First-principles data

At the r2SCAN+rVV10 level, La$_{4}$AsP$_{2}$O (Cmcm) shows a mean net atomic charge of La from Bader analysis of 1.70 e, a mean net atomic charge of As from Bader analysis of -1.80 e, a mean net atomic charge of P from Bader analysis of -1.81 e and a mean net atomic charge of O from Bader analysis of -1.37 e.